Calculated properties

compound & symmetry & case & theory & work function Φ [eV] \\
\hline
B2 CoFe & Pm-3m & (110) surface, 12.1 Å film & GGA-PBE & 4.8 \\